DFT results

With r2SCAN+rVV10, we obtain for the band of the antisymmetric Si-C stretch of C bonded to four Si (mixed with the rock of SiH3 bonded to C; the lower in wavenumber of 2 such; 2 modes per cell) at the reacting site after the step Si2H6(g) → SiH3* + SiH3* (at the two atoms of one dimer (bare Si and bare C)) on Si(001)-2×1 with adsorbed H on all spectator sites (slab model with a cell area of 2.4 nm²) (remark: the product may have lower forms; less sure, as it couples to atoms that were held) a harmonic vibrational frequency of the band's lowest mode of 524 cm⁻¹ and a highest harmonic frequency in the band of 539 cm⁻¹.

With r2SCAN+rVV10, we obtain for the band of the antisymmetric deformation of CH3 bonded to Si (4 modes per cell) at the reacting site after the step O-H* + SiMe3(OEt) → O-SiMe2(OEt)* + CH4 on amorphous SiO2 with 4.1 OH/nm² (slab model with a cell area of 1.5 nm²) (remark: such values missed their lab check in r2SCAN+rVV10; one small patch, and a learned potential made the glass; the product may have lower forms) a harmonic vibrational frequency of the band's lowest mode of 1431 cm⁻¹ and a highest harmonic frequency in the band of 1449 cm⁻¹.